DFT results

We ran r²SCAN+U on trigonal K3 Mo1 O8 P2 in P-3m1 and found that its magnetic moment per atom is 0.0 μ_B/atom. When triclinic O7 P2 Ru1 in P-1 is calculated with r2SCAN meta-GGA, the magnetic moment per atom is 0.0 μ_B/atom. We ran r²SCAN+U on monoclinic Mo1 O8 Sc1 Sr4 in P2/m and found that its magnetic moment per atom is 0.0 μ_B/atom. When tetragonal La2 O1 Si2 Y2 in I4/mmm is calculated with r2SCAN meta-GGA, the magnetic moment per atom is 0.2 μ_B/atom. We ran r²SCAN+rVV10 on monoclinic Mn2 Na2 Te6 Ti1 in C2/m and found that its magnetic moment per atom is 0.7 μ_B/atom. When monoclinic Fe4 O9 Ta2 in Cc is calculated with r²SCAN+U, the magnetic moment per atom is 0.0 μ_B/atom. We ran r2SCAN meta-GGA on monoclinic Al3 La3 Zn1 in C2/m and found that its magnetic moment per atom is 0.1 μ_B/atom. We ran r2SCAN meta-GGA on orthorhombic Ni1 Pt6 Zn5 in Immm and found that its magnetic moment per atom is 0.0 μ_B/atom. We ran r2SCAN meta-GGA on tetragonal Ba1 O4 Ru1 Sr1 in I4mm and found that its magnetic moment per atom is 0.3 μ_B/atom. We ran r2SCAN meta-GGA on ScMnGa in P63/mmc and found that its magnetic moment per atom is 0.0 μ_B/atom. When triclinic Ag5 Br12 Cu1 in P-1 is calculated with r²SCAN+U+rVV10, the magnetic moment per atom is 0.0 μ_B/atom. When tetragonal Ni1 O4 Sr1 Y1 in I4mm is calculated with r²SCAN+U, the magnetic moment per atom is 0.1 μ_B/atom.